Calculated properties

[DFT-r2SCAN] rhombohedral ZnMgLi₃ (R3m, rhombohedral): mass density = 2.13 g/cm³, energy relative to competing phases = 29 meV atom⁻¹, cohesive energy of the solid = 1.66 eV atom⁻¹, N(EF) = 0.35 per eV per atom
[r2SCAN+rVV10] Bi4CdSe7 (C2/m): mass density = 7.41 g/cm³, energy relative to competing phases = 10 meV atom⁻¹, cohesive energy of the solid = 3.01 eV atom⁻¹
[revTPSS] trigonal CaSiTeO₆ (P312, trigonal): mass density = 4.48 g/cm³
[DFT-r2SCAN] orthorhombic RhNbP (Pnma, orthorhombic): mass density = 8.85 g/cm³, energy relative to competing phases = -60 meV atom⁻¹, cohesive energy of the solid = 6.06 eV atom⁻¹, N(EF) = 0.59 per eV per atom
[DFT-r2SCAN] tetragonal Mg₄CsP₃ (P4/mmm, tetragonal): mass density = 2.66 g/cm³, energy relative to competing phases = -4 meV atom⁻¹, cohesive energy of the solid = 3.02 eV atom⁻¹
[HSEsol] orthorhombic ErCsSiS₄ (P2₁2₁2₁, orthorhombic): mass density = 4.18 g/cm³, energy relative to competing phases = -43 meV atom⁻¹; vs experiment: ErCsSiS4 (orthorhombic): density = 4.085 g/cm³ (from X-ray cell)
[DFT-r2SCAN] tetragonal GaNi₁₄Si (P4/mmm, tetragonal): mass density = 8.95 g/cm³, energy relative to competing phases = 31 meV atom⁻¹, cohesive energy of the solid = 4.69 eV atom⁻¹, N(EF) = 1.17 per eV per atom
[rev-vdW-DF2] CaBi2Te4 (R-3m): mass density = 6.70 g/cm³, energy relative to competing phases = 24 meV atom⁻¹
[DFT-r2SCAN] monoclinic GaNi₂Mg₂ (C2/c, monoclinic): mass density = 5.21 g/cm³, energy relative to competing phases = 52 meV atom⁻¹, cohesive energy of the solid = 3.38 eV atom⁻¹, N(EF) = 0.33 per eV per atom
[DFT-r2SCAN] Cs4Tl2O (R-3m): mass density = 5.46 g/cm³, energy relative to competing phases = 2 meV atom⁻¹, cohesive energy of the solid = 1.99 eV atom⁻¹, N(EF) = 0.36 per eV per atom
[r2SCAN+U] Sr2YFe2AlO7 (Ima2): mass density = 4.91 g/cm³, energy relative to competing phases = 62 meV atom⁻¹
[DFT-r2SCAN] triclinic V₂MgO₆ (P1̄, triclinic): mass density = 3.66 g/cm³, energy relative to competing phases = 17 meV atom⁻¹, cohesive energy of the solid = 5.78 eV atom⁻¹
[DFT-r2SCAN] tetragonal Pt₂NiNdSi (P4mm, tetragonal): mass density = 12.13 g/cm³, energy relative to competing phases = 17 meV atom⁻¹, N(EF) = 0.51 per eV per atom
[DFT-r2SCAN] monoclinic Ga₃Ca₂Li (Cm, monoclinic): mass density = 3.77 g/cm³, energy relative to competing phases = 19 meV atom⁻¹, cohesive energy of the solid = 2.86 eV atom⁻¹, N(EF) = 0.48 per eV per atom
[r2SCAN+rVV10] monoclinic Au₂SrSb₂ (P2₁/m, monoclinic): mass density = 9.49 g/cm³, energy relative to competing phases = 43 meV atom⁻¹, cohesive energy of the solid = 3.61 eV atom⁻¹, N(EF) = 0.26 per eV per atom
[DFT-r2SCAN] rhombohedral Hf₄C₃ (R3̄m, rhombohedral): mass density = 12.51 g/cm³, energy relative to competing phases = 36 meV atom⁻¹, cohesive energy of the solid = 7.85 eV atom⁻¹, N(EF) = 0.37 per eV per atom
[DFT-r2SCAN] Bi6TeO12 (R-3): mass density = 8.80 g/cm³, energy relative to competing phases = 13 meV atom⁻¹, cohesive energy of the solid = 3.89 eV atom⁻¹
[DFT-r2SCAN] Al₂CoO₄ spinel: mass density = 4.43 g/cm³, energy relative to competing phases = -12 meV atom⁻¹, cohesive energy of the solid = 6.04 eV atom⁻¹; vs experiment: density = 4.37 g/cm³ (cubic)
[r2SCAN+U] TlV4O8 (Cm): mass density = 6.01 g/cm³, energy relative to competing phases = 2 meV atom⁻¹
[DFT (LDA)] rhombohedral La₄Te₃S (R3̄m, rhombohedral): mass density = 6.77 g/cm³, energy relative to competing phases = 14 meV atom⁻¹, N(EF) = 0.59 per eV per atom
[DFT-r2SCAN] triclinic CrAg₂F₈ (P1̄, triclinic): mass density = 4.44 g/cm³, energy relative to competing phases = 25 meV atom⁻¹, cohesive energy of the solid = 3.43 eV atom⁻¹
[DFT-r2SCAN] monoclinic Co₂Fe₁₅Dy₂C (C2/m, monoclinic): mass density = 8.14 g/cm³, energy relative to competing phases = 99 meV atom⁻¹, N(EF) = 0.56 per eV per atom
[DFT-r2SCAN] rhombohedral MoMg₃O₆ (R3, rhombohedral): mass density = 4.22 g/cm³, energy relative to competing phases = 43 meV atom⁻¹, cohesive energy of the solid = 5.42 eV atom⁻¹
[DFT-r2SCAN] hexagonal CuBaAs (P6₃/mmc, hexagonal): mass density = 6.08 g/cm³, energy relative to competing phases = -38 meV atom⁻¹, cohesive energy of the solid = 3.84 eV atom⁻¹, N(EF) = 0.06 per eV per atom
[DFT-r2SCAN] orthorhombic In₃Cu₂La₃ (Cmcm, orthorhombic): mass density = 7.05 g/cm³, energy relative to competing phases = 42 meV atom⁻¹, cohesive energy of the solid = 3.82 eV atom⁻¹, N(EF) = 0.85 per eV per atom
[optB86b-vdW] orthorhombic LiRbO (Pnma, orthorhombic): mass density = 3.56 g/cm³, energy relative to competing phases = 6 meV atom⁻¹
[r2SCAN+U] orthorhombic FeOBr (Pmmn, orthorhombic): mass density = 4.47 g/cm³, energy relative to competing phases = 11 meV atom⁻¹
[DFT-r2SCAN] Mg5VO6 (C2/m): mass density = 3.95 g/cm³, energy relative to competing phases = 12 meV atom⁻¹
[DFT-r2SCAN] orthorhombic Ga₃Zr₂ (Fdd2, orthorhombic): mass density = 7.25 g/cm³, energy relative to competing phases = -3 meV atom⁻¹, cohesive energy of the solid = 4.67 eV atom⁻¹, N(EF) = 0.46 per eV per atom
[DFT-r2SCAN] MgNi3P2 (C2/m): mass density = 5.84 g/cm³, energy relative to competing phases = -2 meV atom⁻¹, cohesive energy of the solid = 4.34 eV atom⁻¹, N(EF) = 0.43 per eV per atom
[DFT-r2SCAN] cubic GaTaRh₂ (Fm3̄m, cubic): mass density = 12.73 g/cm³, energy relative to competing phases = 125 meV atom⁻¹, cohesive energy of the solid = 5.98 eV atom⁻¹, N(EF) = 0.92 per eV per atom
[DFT-r2SCAN] orthorhombic In₂Ca₃O₆ (Pbam, orthorhombic): mass density = 5.06 g/cm³, energy relative to competing phases = 55 meV atom⁻¹, cohesive energy of the solid = 5.11 eV atom⁻¹